Computed values

* gaseous InC6H13O3 in the saturated vapor over solid In2(C4H7O3)2(Me)4 (C4H7O3 has SMILES COC(=O)C(C)[O-]), molecular crystal, space group P1, 1 formula unit per primitive cell: PBE0-D4//rev-vdW-DF2 (remark: the same calculation in rev-vdW-DF2 missed its lab check on differences between like compounds; melting and decomposition are ignored; this method overstates metal-organics' vapor pressures, on average over tenfold; a very soft mode may overstate the entropy and pressure) gas-phase mole fraction at the 1 Torr saturation temperature 2.1e-07
* gaseous TiC10H27N3Si in the saturated vapor over solid Ti2(C6H15NSi)2(NMe2)4 (C6H15NSi has SMILES CC[Si]([N-2])(CC)CC), molecular crystal, space group P21/c, Z = 2 in the primitive cell: r2SCAN+rVV10//rev-vdW-DF2 (remark: the same calculation in rev-vdW-DF2 missed its lab check on differences between like compounds; melting and decomposition are ignored) gas-phase mole fraction at the 1 Torr saturation temperature 8.2e-14
* gaseous YbC10H12N in the saturated vapor over solid Yb2(C5H5)4(NH2)2, molecular crystal, space group I222: r2SCAN-D4//rev-vdW-DF2 (remark: the same calculation in rev-vdW-DF2 missed its lab check on differences between like compounds; melting and decomposition are ignored; this method overstates metal-organics' vapor pressures, on average over tenfold) gas-phase mole fraction at the 1 Torr saturation temperature 8.6e-08
* gaseous HfC10H27N3Si in the saturated vapor over solid Hf2(C6H15NSi)2(NMe2)4 (C6H15NSi has SMILES CC[Si]([N-2])(CC)CC), molecular crystal, space group P21/c, 2 formula units per primitive cell, hypothetical packing copied from the Ti analogue: r2SCAN+rVV10//rev-vdW-DF2 (remark: the same calculation in rev-vdW-DF2 missed its lab check on differences between like compounds; melting and decomposition are ignored) gas-phase mole fraction at the 1 Torr saturation temperature 4e-26
* gaseous RhC22H38N4 in the saturated vapor over solid Rh2(C11H19N2)4 (C11H19N2 has SMILES CC(C)(C)c1cc(C(C)(C)C)[n-]n1), molecular crystal, space group C2/c, 2 formula units per primitive cell: r2SCAN-D4//rev-vdW-DF2 (remark: the same calculation in rev-vdW-DF2 missed its lab check on differences between like compounds; melting and decomposition are ignored; this method overstates metal-organics' vapor pressures, on average over tenfold) gas-phase mole fraction at the 1 Torr saturation temperature 5.3e-13